Q: What does r²SCAN give for C15 ScIr2 (space group Fd-3m)?
A: The N(E) within ~0.2 eV of E$_{F}$ is 0.608 states/eV per atom.

Task: estimate the r²SCAN result for PbSi$_{4}$C$_{4}$Sn (space group P3m1).
Answer: N(E) within ~0.2 eV of E$_{F}$ 0.164 states/eV per atom

Task: estimate the WC+SOC result for indium monosulfide (InS) (space group Fm$\bar{3}$m) (pressure: 1 GPa).
Answer: N(E) within ~0.2 eV of E$_{F}$ 0.504 states/eV per atom

Task: estimate the r²SCAN result for NiPdTi$_{2}$Si$_{4}$ (space group Pm) (pressure: 1.5 GPa).
Answer: N(E) within ~0.2 eV of E$_{F}$ 0.385 states/eV per atom